Simulation summary

## isolated Ru adatom at the B-type step (triangular microfacet) on Hf(0001)
transition-state theory on r2SCAN+rVV10 with PBEsol's prefactor results
remark: this method missed its lab check on barriers; the adatom is metastable, as it's lower once it enters or rearranges the surface; the program warned about an electronic state; the slab's magnetism may be an artefact; the prefactor is assumed, and may be tenfold off
exchange rate per path for step descent at 25 °C: 1.4e+07 s⁻¹
exchange rate per path for step descent at 100 °C: 1.6e+08 s⁻¹
exchange rate per path for step descent at 250 °C: 2.8e+09 s⁻¹
exchange rate per path for step descent at 400 °C: 1.3e+10 s⁻¹

## isolated Fe adatom at the B-type step (triangular microfacet) on Ru(0001)
transition-state theory on RPBE with PBEsol's prefactor results
remark: the same calculation in r2SCAN+rVV10 missed its lab check on barriers; the prefactor is assumed, and may be tenfold off
exchange rate per path for step descent at 25 °C: 0.26 s⁻¹
exchange rate per path for step descent at 100 °C: 110 s⁻¹
exchange rate per path for step descent at 250 °C: 110000 s⁻¹
exchange rate per path for step descent at 400 °C: 4.9e+06 s⁻¹

## isolated Bi adatom at the B-type step (triangular microfacet) on Ag(111)
transition-state theory on RPBE with r2SCAN+rVV10's prefactor results
remark: the same calculation in r2SCAN+rVV10 missed its lab check on barriers; the prefactor is assumed, and may be tenfold off; only a scale, as the barrier is under 3 kT
exchange rate per path for step descent at 25 °C: 8.8e+11 s⁻¹
exchange rate per path for step descent at 100 °C: 9.4e+11 s⁻¹
exchange rate per path for step descent at 250 °C: 1e+12 s⁻¹
exchange rate per path for step descent at 400 °C: 1.1e+12 s⁻¹

## a single Mg adatom at an A step (with a square microfacet) of Al(111)
transition-state theory on PBEsol with r2SCAN+rVV10's prefactor results
remark: the same calculation in r2SCAN+rVV10 missed its lab check on barriers; the prefactor is assumed, and may be tenfold off
exchange rate per path for step descent at 25 °C: 2.1e+10 s⁻¹
exchange rate per path for step descent at 100 °C: 4.9e+10 s⁻¹